Calculated properties

According to r²SCAN, Ag4Ru4O13 (F-43m) has a largest atomic moment of 1.27 μB, a magnetisation of 0.18 T, a size of the spin polarisation at Fermi level of 81 % and a lead of parallel spins over the best other order of -38.5 meV per magnetic atom.
At the r²SCAN level, NiNb4Se8 (P63/mmc) shows a largest atomic moment of 1.18 μB, a magnetisation of 0.08 T, a size of the spin polarisation at Fermi level of 5 % and a lead of parallel spins over the best other order of 26 meV per magnetic atom.
According to r²SCAN, La3DyNi4 (P3m1) (remark: 4f moments left out) has a largest atomic moment of 0.16 μB, a magnetisation of 0.00 T, a size of the spin polarisation at Fermi level of 1 % and a lead of parallel spins over the best other order of 8 meV per magnetic atom.
According to r2SCAN+rVV10, Ni2ScTe4 (P-3m1) (remark: the magnetic order is undecided) has a largest atomic moment of 0.50 μB, a magnetisation of 0.09 T, a size of the spin polarisation at Fermi level of 20 % and a lead of parallel spins over the best other order of -3 meV per magnetic atom.